compound, symmetry, system, theory, change in cell volume [%]
Zr2WMoS8, "P3m1, trigonal", at 3 GPa, PBE+D3(BJ), -5.400
Hf3Ti3C4, "P3m1, trigonal", at 8 GPa, DFT (r2SCAN), -4.806
MgGePBi, "R3m, rhombohedral", at 4 GPa, DFT-PBE, -8.279
Ta2NbN3, "P-62m, hexagonal", at 8 GPa, DFT-PBEsol, -2.310
NaBi, P4/mmm, at 1.5 GPa, DFT-PBEsol, -4.244
MgTe, "P63/mmc, hexagonal", at 8 GPa, DFT (LDA), -13.36
Cs2Se, "P63/mmc, hexagonal", at 0.5 GPa, DFT-PBE, -3.752
β-Si3N4, "P63/m, hexagonal", at 6 GPa, DFT-PBEsol, -2.339
In4P2AsSb, "P-4m2, tetragonal", at 8 GPa, DFT-PBEsol, -10.47
Mg2CaHgO4, "R3m, rhombohedral", at 15 GPa, PBE+D3(BJ), -8.799
BaTi2HfO6, R32, at 9 GPa, DFT-PBEsol, -5.085
Ti2WMoAl12, "I4/mmm, tetragonal", at 9 GPa, DFT-PBEsol, -5.900
AuSbSSe, "R3m, rhombohedral", at 2 GPa, DFT-PBEsol, -5.217
Mo2SSe2Te, "P3m1, trigonal", at 2 GPa, PBE+D3(BJ), -3.445
γ-TiCu, -, at 2 GPa, DFT-PBE, -1.469
SrZnOsO4, "I4mm, tetragonal", at 6 GPa, DFT-PBEsol, -3.678